First-principles data

triclinic Cr₇Mn₁₆CdO₃₂ (P1); HSE06; calculated band gap: 2.33 eV
rhombohedral GaSiTe (R3̄m); an optimally tuned hybrid with spin-orbit coupling; calculated band gap: 1.53 eV
rhombohedral ordered In₁.₅Ga₀.₅O₃ (R3̄); G0W0 with spin-orbit coupling; calculated band gap: 3.30 eV
Mg3WN4 (Pmn21); HSE06; calculated band gap: 4.83 eV